At the optB86b-vdW level, PtS2SnTe2 (P2/m) shows a density of states N(E) averaged over approximately EF ± 0.2 eV of 0.236 states/eV per atom.
According to DFT-LDA, Ru3Co5 intermetallic (Pmm2) (+3% (010) biaxial strain, out-of-plane dimension fixed) has a density of states N(E) averaged over approximately EF ± 0.2 eV of 1.643 states/eV per atom, an E_strained − E_unstrained of 44.51 meV/atom and an average of the two in-plane principal stresses (tension taken as positive) of 20.05 GPa.
At the rSCAN level, CoPdGe2 (Pmn21) (+3% uniaxial strain along [100]) shows a density of states N(E) averaged over approximately EF ± 0.2 eV of 0.270 states/eV per atom, an E_strained − E_unstrained of 2.478 meV/atom and a σ_uniaxial (tensile > 0) of 2.341 GPa.
According to r²SCAN+rVV10, Ge2Al2Se5 (P-3m1) (remark: doubtful) has a density of states N(E) averaged over approximately EF ± 0.2 eV of 0.031 states/eV per atom.
According to GGA-PBEsol, ordered Cu3Sn0.5Si0.5 (Pmm2) (uniaxial strain ∥ [010]: +2.4%, transverse dimensions constant) has a density of states N(E) averaged over approximately EF ± 0.2 eV of 0.245 states/eV per atom, an E_strained − E_unstrained of 3.206 meV/atom and a σ_uniaxial (tensile > 0) of 3.607 GPa.
According to r2SCAN meta-GGA, hafnium titanium vanadium silicide (HfTi2VSi4) (Pmmm) has a density of states N(E) averaged over approximately EF ± 0.2 eV of 0.542 states/eV per atom.
According to revPBE+SOC, a two-dimensional crystal of tantalum disulfide (TaS2) (in-plane εxx = εyy = +0.75%) has a density of states N(E) averaged over approximately EF ± 0.2 eV of 0.515 states/eV per atom.
According to r2SCAN meta-GGA, NiAl5 (C2/m) (+3% biaxial strain in the (001) plane) has a density of states N(E) averaged over approximately EF ± 0.2 eV of 0.382 states/eV per atom and an average of the two in-plane principal stresses (tension taken as positive) of 4.718 GPa.
According to GGA-PBE, Cd2Sn2S3Te (Pmmm) (at 2 GPa) has a density of states N(E) averaged over approximately EF ± 0.2 eV of 0.199 states/eV per atom.
At the r2SCAN meta-GGA level, As2Bi3GaIn4 (I-4m2) (same cell size and shape as In4GaAs2Sb3) (remark: doubtful) shows a density of states N(E) averaged over approximately EF ± 0.2 eV of 0.051 states/eV per atom.
At the GGA-PBEsol level, a sheet of VTe2 shows a density of states N(E) averaged over approximately EF ± 0.2 eV of 0.633 states/eV per atom, a spin polarization near EF of -18.91 % and a maximum local spin moment of 0.668 Bohr magnetons.
At the AM05 level, molybdenum mononitride (MoN) (P63/mmc) shows a density of states N(E) averaged over approximately EF ± 0.2 eV of 0.377 states/eV per atom.
At the rVV10 level, Mn5FeSn2 intermetallic (Amm2) (external pressure of 15 GPa) (remark: doubtful) shows a density of states N(E) averaged over approximately EF ± 0.2 eV of 0.689 states/eV per atom and a spin polarization near EF of 29.75 %.
At the optB86b-vdW level, YZrPt4 intermetallic (F-43m) (external pressure of 5 GPa) shows a density of states N(E) averaged over approximately EF ± 0.2 eV of 0.611 states/eV per atom.
According to r2SCAN meta-GGA, Ni2InSb (P21) (remark: doubtful) has a density of states N(E) averaged over approximately EF ± 0.2 eV of 0.410 states/eV per atom.
According to rev-vdW-DF2, ordered ReS0.5Se1.5 (P3m1) has a density of states N(E) averaged over approximately EF ± 0.2 eV of 0.720 states/eV per atom.
At the GGA-PBE level, scandium yttrium nitride (Sc4YN5) (I4/mmm) (-0.5% strain applied along the [001] axis) shows a density of states N(E) averaged over approximately EF ± 0.2 eV of 0.022 states/eV per atom, an E_strained − E_unstrained of 0.318 meV/atom and a σ_uniaxial (tensile > 0) of -1.710 GPa.
According to vdW-DF-cx, barium calcium ruthenium oxide (BaCaRuO4) (I4mm) has a density of states N(E) averaged over approximately EF ± 0.2 eV of 0.518 states/eV per atom.
At the GGA-PBEsol level, Nb6PtAu intermetallic (Pm-3) (-2.4% (001) biaxial strain) shows a density of states N(E) averaged over approximately EF ± 0.2 eV of 1.159 states/eV per atom.
At the r2SCAN meta-GGA level, manganese gallium boride (Mn2GaB) (Pmn21) shows a density of states N(E) averaged over approximately EF ± 0.2 eV of 0.447 states/eV per atom, a spin polarization near EF of -32.75 % and a maximum local spin moment of 2.710 Bohr magnetons.
According to GGA-PBE, NiFe intermetallic (R-3m) (+1.5% (0001) biaxial strain) has a density of states N(E) averaged over approximately EF ± 0.2 eV of 0.902 states/eV per atom, a mean carrier speed at the Fermi energy of 3.431 10⁵ m/s, a spin polarization near EF of -57.87 % and a maximum local spin moment of 2.510 Bohr magnetons. In the lab, unstrained Fe0.5Ni0.5 (alloy, Fm-3m) shows an ordered moment of 2.6 μB (for Fe, neutron diffraction and magnetometry).
At the GGA-PBE level, hcp silver (-3.6% (0001) biaxial strain, out-of-plane dimension fixed) shows a density of states N(E) averaged over approximately EF ± 0.2 eV of 0.285 states/eV per atom, a mean carrier speed at the Fermi energy of 13.36 10⁵ m/s and an average of the two in-plane principal stresses (tension taken as positive) of -10.06 GPa.
At the GGA-PBE level, ordered NiGe0.5Si0.5 (Pmn21) (+1.5% strain applied along the [100] axis) shows a density of states N(E) averaged over approximately EF ± 0.2 eV of 0.275 states/eV per atom, an E_strained − E_unstrained of 0.963 meV/atom and a σ_uniaxial (tensile > 0) of 1.565 GPa.
At the LAK level, iron cobalt boride (FeCoB2) (Pmn21) shows a density of states N(E) averaged over approximately EF ± 0.2 eV of 0.600 states/eV per atom, a spin polarization near EF of -39.23 % and a maximum local spin moment of 2.225 Bohr magnetons.